First-principles data

Calculations on a vacant Zr site on the Al–Zr-terminated (100) surface of Zr3Al in the cubic L12 phase (surface atoms displaced to the lowest-energy structure found in the as-cut cell) with PBEsol (remark: not checked against measurements) yield an effective formation energy (against the bulk, stoichiometric crystal at 300 °C) of 1.46 eV. With RPBE, we obtain for the Al adatom on Al-terminated L12 Al3Sc(110) (most stable bulk-truncated termination) (remark: not checked against measurements) an effective formation energy (against the bulk, stoichiometric crystal at 300 °C) of 0.18 eV. With r2SCAN, we obtain for the Ca vacancy on Ca-terminated C15 Al2Ca(111) (top atoms shifted to the lowest form found in the cut's own cell) (remark: not checked against measurements; this form of the face wouldn't be stable in equilibrium) an effective formation energy (against the bulk, stoichiometric crystal at 300 °C) of 0.02 eV. With RPBE, we obtain for aluminum–lithium divacancy in Al3Li in Pm-3m, no. 221 (remark: the same calculation in r2SCAN missed its lab check on diffusion in compounds; its lowest form is 2 × Li vacancy plus Li on Al's site) an effective formation energy (stoichiometric crystal at 300 °C) of 1.39 eV. Calculations on V_Zr in Al3Zr (zirconium trialuminide) in Pm-3m, no. 221 with RPBE (remark: the same calculation in r2SCAN missed its lab check on diffusion in compounds) yield an effective formation energy (stoichiometric crystal at 300 °C) of 0.59 eV. Calculations on copper-on-aluminum-site plus aluminum monovacancy pair in AlCu in C2/m, no. 12 (lattice parameter β = 125 deg) with RPBE (remark: the same calculation in r2SCAN missed its lab check on diffusion in compounds; its lowest form is Cu vacancy plus 2 × Cu on Al's site) yield an effective formation energy (stoichiometric crystal at 300 °C) of 1.10 eV. Calculations on the Zr adatom on Si-terminated C49 ZrSi2(021) (ideal cut) with PBEsol (remark: not checked against measurements; a lower form of the defect may exist; another, rearranged cut of this plane is lower; this ideal face wouldn't be stable in equilibrium) yield an effective formation energy (against the bulk, stoichiometric crystal at 300 °C) of 1.87 eV. With RPBE, we obtain for the Ca vacancy on Ca/Si-terminated R-3m CaSi2(11-20) (top atoms shifted to the lowest form found in the cut's own cell) (remark: not checked against measurements; its lowest form is 2 × Si vacancy plus Si on Ca's site plus Si adatom; may not be converged with the cell's size; may depend on the cell's size; uses lower magnetic states in which it wasn't relaxed; this form of the face wouldn't be stable in equilibrium) an effective formation energy (against the bulk, stoichiometric crystal at 300 °C) of 0.55 eV. Calculations on the platinum adatom on the silicon-terminated (001) face of Pt2Si in the I4/mmm structure (most stable bulk-truncated termination) with r2SCAN (remark: not checked against measurements; this ideal face wouldn't be stable in equilibrium) yield an effective formation energy (against the bulk, stoichiometric crystal at 300 °C) of 0.76 eV. Calculations on molybdenum-on-silicon-site plus silicon monovacancy pair in Mo3Si (trimolybdenum silicide) in Pm-3n, no. 223 with RPBE (remark: the same calculation in r2SCAN missed its lab check on diffusion in compounds) yield an effective formation energy (stoichiometric crystal at 300 °C) of 4.53 eV. Calculations on V_Ti in TiSi (titanium monosilicide) in Pnma, no. 62 with RPBE (remark: the same calculation in r2SCAN missed its lab check on diffusion in compounds) yield an effective formation energy (stoichiometric crystal at 300 °C) of 2.09 eV. With PBEsol, we obtain for the silicon monovacancy on the mixed silicon–tantalum termination of CuAl2-type Ta2Si(110) (most stable bulk-truncated termination) (remark: not checked against measurements; its lowest form is Ta vacancy plus Ta on Si's site; this ideal face wouldn't be stable in equilibrium) an effective formation energy (against the bulk, stoichiometric crystal at 300 °C) of 1.33 eV.